Simulation summary

Calculations on the decomposition of surface-bound C2H6 to 2 surface-bound CH3 fragments on the Ni(111) facet with harmonic transition-state theory on RPBE//rev-vdW-DF2 yield a lg(k_rev/s⁻¹) at 300 °C, site-normalised, unit coverages of -3.0 and a log10 of the reaction probability per incident gas molecule at 300 °C of -25.9.
With harmonic transition-state theory on r2SCAN+rVV10//rev-vdW-DF2, we obtain for the reaction NbH3Cp2* → NbH3(Cp)* + (Cp)* on Si-terminated NbSi2(10-12) (remark: the same calculation in rev-vdW-DF2 missed its lab check on barriers; the surface itself rearranges) a lg(k_rev/s⁻¹) at 300 °C, site-normalised, unit coverages of -5.1.
Calculations on MoF6_ads + SiH3_ads → MoF5_ads + SiH3F_ads over Mo(321) with harmonic transition-state theory on r2SCAN+rVV10//rev-vdW-DF2 (remark: the same calculation in rev-vdW-DF2 missed its lab check on barriers; only an estimate, as no saddle converged; a reactant or product has no intact minimum) yield a lg(k_rev/s⁻¹) at 300 °C, site-normalised, unit coverages of -6.9.
Calculations on the surface reaction H2O2_ads → OOH_ads + H_ads on single-crystal W(110) with harmonic transition-state theory on RPBE//rev-vdW-DF2 (remark: probably too high; only an estimate, as no saddle converged; a reactant or product has no intact minimum) yield a lg(k_rev/s⁻¹) at 300 °C, site-normalised, unit coverages of 8.5.
With harmonic transition-state theory on rev-vdW-DF2, we obtain for acac(ads) + H2O2(ads) → Hacac(ads) + OOH(ads) on Ir(111) (Hacac: acetylacetone (enol), acac: acetylacetonate) (remark: this method missed its lab check on barriers; a lower minimum than the products' lies just after the saddle) a lg(k_rev/s⁻¹) at 300 °C, site-normalised, unit coverages of 13.1.
With harmonic transition-state theory on r2SCAN+rVV10//rev-vdW-DF2, we obtain for the MoI4 + SiI3 → MoI3 + SiI4 reaction with all species adsorbed on the Si-terminated (112) surface of the tetragonal phase of MoSi2 (remark: the same calculation in rev-vdW-DF2 missed its lab check on barriers; an adsorbate has partly split; close to its periodic image, so may depend on the cell's size; only an estimate, as no saddle converged) a lg(k_rev/s⁻¹) at 300 °C, site-normalised, unit coverages of -7.6.
Calculations on the reaction Ti(CH3)2(Cp)* → Ti(CH3)2* + (Cp)* on Si-terminated C49-TiSi2(021) (axes a < c < b) with harmonic transition-state theory on r2SCAN+rVV10//rev-vdW-DF2 (remark: the same calculation in rev-vdW-DF2 missed its lab check on barriers; a bond is so stretched that an adsorbate may be little more than its pieces) yield a lg(k_rev/s⁻¹) at 300 °C, site-normalised, unit coverages of 2.6.
With harmonic transition-state theory on RPBE//rev-vdW-DF2, we obtain for the decomposition of SiClF3* into SiClF2* and F* over Ni/Si-terminated NiSi(010) (lattice constants ordered b < a < c) a lg(k_rev/s⁻¹) at 300 °C, site-normalised, unit coverages of -0.6 and a log10 of the reaction probability per incident gas molecule at 300 °C of -14.2.
Calculations on the reaction Ru(CH2CHCHCH2)(PhEt)* → Ru(cyclo[C(CH2CH2)CHCHCHCHCH])(CH2CHCHCH2)* + H* on Ru(10-15) (PhEt: ethylbenzene) with harmonic transition-state theory on rev-vdW-DF2 (remark: this method missed its lab check on barriers; a bond is so stretched that an adsorbate may be little more than its pieces; DFT didn't follow the whole path; further bonds break past the saddle) yield a lg(k_rev/s⁻¹) at 300 °C, site-normalised, unit coverages of -5.6.
Calculations on the N(CH3)2 + N2H4 → HN(CH3)2 + NH2NH reaction with all species adsorbed on N/Ti-terminated TiN(100) with harmonic transition-state theory on optB88-vdW//rev-vdW-DF2 (remark: the same calculation in rev-vdW-DF2 missed its lab check on barriers; a lower minimum than the products' lies just after the saddle) yield a lg(k_rev/s⁻¹) at 300 °C, site-normalised, unit coverages of 11.0.
With harmonic transition-state theory on RPBE//rev-vdW-DF2, we obtain for the reaction Al(CH3CH(CH2)CH3)* + H* → Al* + CH3CH(CH3)CH3* on Al-terminated θ-CuAl2(001) a lg(k_rev/s⁻¹) at 300 °C, site-normalised, unit coverages of -3.9.
With harmonic transition-state theory on RPBE//rev-vdW-DF2, we obtain for the H-transfer step HCOOH(ad) + hfac(ad) → HCOO(ad) + hfacH(ad) on the (111) facet of Rh (Hhfac: hexafluoroacetylacetone (enol), hfac: hexafluoroacetylacetonate) a lg(k_rev/s⁻¹) at 300 °C, site-normalised, unit coverages of 9.0.
Calculations on the reaction SiH2Cl2* → SiHCl2* + H* on Co/Si-terminated CoSi(100) precovered with 20.5 Co per nm² (1.17 nm² cell) with harmonic transition-state theory on RPBE//rev-vdW-DF2 (remark: an adsorbed state may be short-lived; the saddle is mainly another motion than the bond's breaking; further bonds break past the saddle) yield a lg(k_rev/s⁻¹) at 300 °C, site-normalised, unit coverages of -4.3.
Calculations on the reaction CHCHC* → CHCC* + H* on Sc/Si-terminated ScSi(010) (axes c < a < b) with harmonic transition-state theory on optB88-vdW//rev-vdW-DF2 (remark: the same calculation in rev-vdW-DF2 missed its lab check on barriers; the program warned about an electronic state) yield a lg(k_rev/s⁻¹) at 300 °C, site-normalised, unit coverages of 1.8.
Calculations on the reaction Mo((CH3)3CNH)((CH3)3CN)(NH)* + H* → Mo((CH3)3CN)(NH)* + (CH3)3CNH2* on Mo/N-terminated β-Mo2N(001) with harmonic transition-state theory on RPBE//rev-vdW-DF2 (remark: the program warned about an electronic state) yield a lg(k_rev/s⁻¹) at 300 °C, site-normalised, unit coverages of -2.7.
With harmonic transition-state theory on RPBE//rev-vdW-DF2, we obtain for the reaction SiHCl3* → SiCl3* + H* on Si-terminated tetragonal WSi2(112) a lg(k_rev/s⁻¹) at 300 °C, site-normalised, unit coverages of -3.8 and a log10 of the reaction probability per incident gas molecule at 300 °C of -11.5.
With harmonic transition-state theory on RPBE//rev-vdW-DF2, we obtain for the elementary step AlH(CH3)2* + TiBr4* → AlH(CH3)2Br* + TiBr3* on the Al-terminated (110) surface of γ-TiAl (remark: a bond is so stretched that an adsorbate may be little more than its pieces; may include the slab's own magnetism; the barrier may be too low, as DFT didn't follow the whole path) a lg(k_rev/s⁻¹) at 300 °C, site-normalised, unit coverages of 2.1.
With harmonic transition-state theory on rev-vdW-DF2, we obtain for NH_ads → H_ads + N_ads on CoSi2(111), Si-terminated (remark: this method missed its lab check on barriers; the surface itself rearranges) a lg(k_rev/s⁻¹) at 300 °C, site-normalised, unit coverages of 3.6.
Calculations on the surface dissociation step AlHCl* + * → AlCl* + H* on Al/Rh-terminated RhAl(110) with harmonic transition-state theory on r2SCAN+rVV10//rev-vdW-DF2 (remark: the same calculation in rev-vdW-DF2 missed its lab check on barriers) yield a lg(k_rev/s⁻¹) at 300 °C, site-normalised, unit coverages of 12.1.
Calculations on SiI4* ⟶ SiI3* + I* at the Si-terminated (011) facet of IrSi (lattice constants b < a < c) with harmonic transition-state theory on RPBE//rev-vdW-DF2 (remark: it probably has a faster way to split; an earlier saddle may be higher; a reactant or product has no intact minimum) yield a lg(k_rev/s⁻¹) at 300 °C, site-normalised, unit coverages of 1.3.
With harmonic transition-state theory on rev-vdW-DF2, we obtain for the reaction Ta(N(CH3)2)5* → Ta(N(CH3)2)4* + N(CH3)2* on N-terminated ε-TaN(10-11) (remark: this method missed its lab check on barriers; no saddle, as the path falls straight to the products) a lg(k_rev/s⁻¹) at 300 °C, site-normalised, unit coverages of -9.3 and a log10 of the reaction probability per incident gas molecule at 300 °C of 0.0.
Calculations on the surface reaction RuH(PF3)3_ads → RuH(PF3)2_ads + PF3_ads on RuAl(100), Al termination with harmonic transition-state theory on optB88-vdW//rev-vdW-DF2 (remark: the same calculation in rev-vdW-DF2 missed its lab check on barriers; an adsorbate has partly split; only an estimate, as no saddle converged) yield a lg(k_rev/s⁻¹) at 300 °C, site-normalised, unit coverages of -3.4.
Calculations on the reaction SiH3* → SiH2* + H* on Si/Ti-terminated Ti5Si3(0001) with harmonic transition-state theory on RPBE//rev-vdW-DF2 (remark: its magnetic state may differ from rev-vdW-DF2's; the program warned about an electronic state) yield a lg(k_rev/s⁻¹) at 300 °C, site-normalised, unit coverages of 2.3.
Calculations on the reaction HI* + O* → OH* + I* on Cu(111) with harmonic transition-state theory on RPBE//rev-vdW-DF2 (remark: probably too high; no saddle, as the path falls straight to the products) yield a lg(k_rev/s⁻¹) at 300 °C, site-normalised, unit coverages of -2.7.
With harmonic transition-state theory on r2SCAN+rVV10//rev-vdW-DF2, we obtain for the cleavage of one Al–I bond of Al(acac)I2* to yield Al(acac)I* and I* on the Al/Co-terminated (110) surface of CoAl (acac: acetylacetonate) (remark: the same calculation in rev-vdW-DF2 missed its lab check on barriers; a pose with a barely broken bond is lower; the barrier may be far too high, as the path may not begin at the reactant's lowest pose; the slab's lower magnetic state isn't used) a lg(k_rev/s⁻¹) at 300 °C, site-normalised, unit coverages of 2.6.
Calculations on Si2H6* → 2 SiH3* on Si-terminated Mo3Si(110) with harmonic transition-state theory on optB88-vdW//rev-vdW-DF2 (remark: the same calculation in rev-vdW-DF2 missed its lab check on barriers; an earlier saddle may be higher) yield a lg(k_rev/s⁻¹) at 300 °C, site-normalised, unit coverages of 6.3 and a log10 of the reaction probability per incident gas molecule at 300 °C of 0.0.
Calculations on the Al(C2H5)3F + IrF5 → Al(C2H5)2F + Ir(C2H5)F5 reaction with all species adsorbed on Al/Ir-terminated IrAl(110) with harmonic transition-state theory on optB88-vdW//rev-vdW-DF2 (remark: the same calculation in rev-vdW-DF2 missed its lab check on barriers; a lower path, on which other bonds change too, may exist; only an estimate, as no saddle converged; further bonds break past the saddle) yield a lg(k_rev/s⁻¹) at 300 °C, site-normalised, unit coverages of -3.5.
Calculations on the reaction CH3C* → CH3* + C* on Si-terminated PtSi(011) (axes b < a < c) with harmonic transition-state theory on r2SCAN+rVV10//rev-vdW-DF2 (remark: the same calculation in rev-vdW-DF2 missed its lab check on barriers) yield a lg(k_rev/s⁻¹) at 300 °C, site-normalised, unit coverages of -9.4.
Calculations on the surface dissociation step Al(CH3)3I* + * → Al(CH3)3* + I* on Al/Sc-terminated Al3Sc(111) with harmonic transition-state theory on r2SCAN+rVV10//rev-vdW-DF2 (remark: the same calculation in rev-vdW-DF2 missed its lab check on barriers) yield a lg(k_rev/s⁻¹) at 300 °C, site-normalised, unit coverages of 8.1.